DFT results

Compound & Space group & Case & Functional & Remark & Result & measured \\
\hline
hafnium copper arsenide Hf5CuAs3 & P63/mcm & - & r2SCAN & - & net magnetic moment μ 0.00 μB per atom & - \\
intermetallic DyMnCo4 & P63mc & - & r2SCAN & 4f moments left out & net magnetic moment μ 1.73 μB per atom & - \\
cobalt nickel germanide CoNi3Ge2 & P21/m & - & r2SCAN & - & net magnetic moment μ 0.00 μB per atom & - \\
CoCrThYSi4 & Pmmn & - & r2SCAN & - & largest site-resolved magnetic moment 2.93 μ_B; spontaneous magnetization 0.00 T; Fermi-level spin polarization magnitude 0.00 %; energy of the lowest non-ferromagnetic order relative to the ferromagnetic state -226 meV per magnetic atom & - \\
indium molybdenum nitride InMoN2 & C2/m & - & r2SCAN+rVV10 & - & atomic volume 12.4 A^3/atom & - \\
Sr2NiGa5Si & Pmmn & - & r2SCAN & - & atomic volume 20.0 A^3/atom & - \\
copper indium aluminum selenide Cu4In3AlSe8 & P1 & - & r2SCAN & - & enthalpy of formation -0.60 eV atom⁻¹ & - \\
intermetallic Fe2CoCu & P4/mmm & - & r2SCAN & - & largest site-resolved magnetic moment 3.05 μ_B; spontaneous magnetization 1.94 T; Fermi-level spin polarization magnitude 49 %; energy of the lowest non-ferromagnetic order relative to the ferromagnetic state 50 meV per magnetic atom & - \\
Fe3AlF12 & C2 & - & r2SCAN+U & - & modulus of elasticity in shear 43 GPa; Young's modulus 104 GPa & - \\
SrSc2IrO6 & P-3m1 & - & r2SCAN & - & mass density 6.52 g/cm3; energy above the lowest-energy combination of other phases 358 meV per atom; E_coh 5.92 eV atom⁻¹; electronic DOS g(EF) 0.10 per eV per atom & - \\
iron chromium oxide FeCrO3 & C2/m & - & r2SCAN+U & - & mass density 4.79 g/cm3 & FeCrO3 (R-3c): density 5 g/cm³ \\
manganese hafnium tantalum nitride MnHf2TaN5 & C2 & - & r2SCAN & - & largest site-resolved magnetic moment 3.69 μ_B; spontaneous magnetization 0.00 T; energy of the lowest non-ferromagnetic order relative to the ferromagnetic state -152 meV per magnetic atom & - \\
indium tin arsenide InSn2As & Pmmn & (021) slab & r2SCAN+rVV10 & - & workfunction 4.53 eV & - \\
ScGe3As5 & P3m1 & - & r2SCAN+rVV10 & - & mass density 5.20 g/cm3; energy above the lowest-energy combination of other phases 47 meV per atom; E_coh 3.88 eV atom⁻¹; electronic DOS g(EF) 0.08 per eV per atom & - \\
Fe4Co3Ni & P4/mmm & (100) surface & r2SCAN & - & surface energy per unit area 2.64 J/m² & - \\
gadolinium scandium oxide GdSc3O6 & P21/c & - & r2SCAN & - & computed bandgap energy 4.06 eV & - \\
TlAgRhMo2O15P3 & P21/m & - & r2SCAN+U & - & enthalpy of formation -1.92 eV atom⁻¹ & - \\
Hg2AgTlSi2O2F12 & P1 & - & HSEsol & - & computed bandgap energy 1.88 eV & - \\
beryllium scandium nitride Be3ScN3 & P63/mmc & - & r2SCAN & - & incompressibility 215 GPa & - \\
lanthanum cobalt titanium sulfide La2CoTiS5 & P21/m & - & r2SCAN+rVV10 & - & mass density 5.00 g/cm3; energy above the lowest-energy combination of other phases 91 meV per atom; E_coh 5.60 eV atom⁻¹ & - \\
cobalt vanadium oxide Co2VO6 & P-31m & - & r2SCAN & - & atomic volume 8.7 A^3/atom & - \\
CaCd4O5 & I4/m & - & r2SCAN & - & atomic volume 13.2 A^3/atom & - \\
Mg3Co4Ge3 & Cm & - & r2SCAN & - & mass density 6.19 g/cm3; energy above the lowest-energy combination of other phases 108 meV per atom; E_coh 3.65 eV atom⁻¹; electronic DOS g(EF) 0.39 per eV per atom & - \\
bismuth indium oxide BiInO3 & Pbam & (122) slab & r2SCAN & - & surface energy per unit area 0.94 J/m² & - \\